Simulation summary

Si(111), with one Cl on each top Si atom, one impact of a neutral 50 eV Ar atom, incident along the normal, aimed at a point 0.1 Å from the highest Si atom, on a line that passes 0.10 Å from Cl 2.1 Å above the top and 0.10 Å from Si at the top, slab at 0 K, at the moment of the greatest force on the projectile
functional: PBEsol on r2SCAN geometries
remark: not checked against measurements; one trajectory, not a mean
PE vs. resting slab + distant projectile: 25.75 eV

fluorinated (1̄11) facet of m-HfO₂ carrying 18.3 F per nm², one impact of a neutral 25 eV Ar atom, incident at 55° from the normal, on a line that passes 1.61 Å from F 1.2 Å above the top and 1.79 Å from F 0.3 Å above the top, slab at 0 K, at the moment of the greatest force on the projectile
functional: r2SCAN
remark: not checked against measurements; one trajectory, not a mean
PE vs. resting slab + distant projectile: 9.37 eV

α-cristobalite SiO2(101) with 2.4 OSiMe3 and 2.4 OH per nm², one impact of a neutral 25 eV Ar atom, incident along the normal, aimed at a point 0.1 Å from the highest Si atom, on a line that passes 0.87 Å from H 2.2 Å above the top and 1.28 Å from C 1.2 Å above the top, slab at 0 K, at the moment of the greatest force on the projectile
functional: PBEsol on r2SCAN geometries
remark: not checked against measurements; one trajectory, not a mean
PE vs. resting slab + distant projectile: 12.57 eV